Within hybrid DFT (HSE06), GeSi5(100) (space group Imm2, orthorhombic) (H-passivated thin film, t = 7.8 Å) is found to have an ionization energy of 5.15 eV.
A (110) slab of TiO2 (thickness t ≈ 10 Å) was studied in DFT (PBEsol), where its ionization energy equals 7.42 eV.
rocksalt CaTe(110) (space group Fm-3m, cubic) (t_film = 8.9 Å) was studied in hybrid DFT (HSE06), where its ionization energy equals 4.86 eV.
HgS(10-10) (space group P6_3mc, hexagonal) (t_film = 11.0 Å) was studied in hybrid DFT (HSE06), where its ionization energy equals 6.07 eV. When HgS (phase not stated) is measured, the ionisation energy is 5.9 eV (photoelectric threshold).
Within DFT (LDA), wurtzite BP(11-20) (space group P6_3mc, hexagonal) (t_film = 9.5 Å) is found to have an ionization energy of 5.68 eV.
3C-SiC(110) (space group F-43m, cubic) (H-passivated thin film, t = 4.6 Å) was studied in DFT (PBEsol), where its ionization energy equals 5.23 eV.
Si2GeN4(010) (space group P2_1/m, monoclinic) (t_film = 6.0 Å) was studied in DFT (PBE), where its ionization energy equals 6.17 eV.
Within DFT (r2SCAN), the (11-20) surface of MgCdS2 (space group P3m1) (10.2 Å film) is found to have an ionization energy of 6.47 eV.
A sheet of InS was studied in r2SCAN+D3(BJ), where its ionization energy equals 6.63 eV.
Within DFT (PBEsol), the (11-20) surface of rhombohedral LaAlO3 (space group R-3c) (10.7 Å film) is found to have an ionization energy of 6.29 eV.
Within PBE+D3(BJ), a 2D sheet of CdMgCl4 (space group C2/m, monoclinic) (2-layer slab) is found to have an ionization energy of 7.88 eV.
A 2D sheet of 1T-SnSe2 (space group P-3m1, trigonal) (2-layer slab) was studied in PBE+D3, where its ionization energy equals 5.98 eV.
Within DFT (PBEsol), monoclinic AlGaO3(001) (t_film = 22.2 Å) is found to have an ionization energy of 6.69 eV.
Within hybrid DFT (HSE06), rutile SnO2(100) (space group P4_2/mnm, tetragonal) (t_film = 7.2 Å) is found to have an ionization energy of 9.05 eV. As measured, SnO2 (P42/mnm) has an ionisation energy of 8.6 eV.
Cd2P3I(001) (space group C2/c, monoclinic) (t_film = 3.7 Å) was studied in DFT (PBE), where its ionization energy equals 4.85 eV.
Within AM05, the (11-20) surface of 2H-AuAlO2 (space group P63/mmc) (7.3 Å film) is found to have an ionization energy of 4.92 eV.
A 2D sheet of alpha-MoO3 (2-layer slab) was studied in HSE06@PBE, where its ionization energy equals 9.56 eV. Experiment gives MoO3 (Pnma) an ionisation energy of 9.5 eV.
The (001) surface of ZnSeO4 (space group P2/c) (9.6 Å film) was studied in WC (remark: doubtful: the cells may differ in a second way, such as a distortion that only some of them made, so their differences needn't come from the stated change), where its ionization energy equals 8.22 eV.
The (001) surface of AgP2 (space group P21/c) (7.2 Å film) was studied in DFT (PBE), where its ionization energy equals 5.00 eV.
HgCdTe2(110) (space group Pmc2_1, orthorhombic) (t_film = 4.0 Å) was studied in hybrid DFT (HSE06), where its ionization energy equals 5.64 eV.
tetragonal scheelite VBiO4(001) (t_film = 5.8 Å) was studied in DFT (PBE), where its ionization energy equals 7.03 eV.
A sheet of GeTiO3 was studied in DFT (PBEsol), where its ionization energy equals 5.70 eV.
Within DFT (PBE), the (11-20) surface of AgCuBr2 (space group R3m) (8.4 Å film) is found to have an ionization energy of 5.20 eV.
Within HSEsol, the (100) surface of MgCdZn3Se5 (space group Imm2) (4.1 Å film) is found to have an ionization energy of 6.40 eV.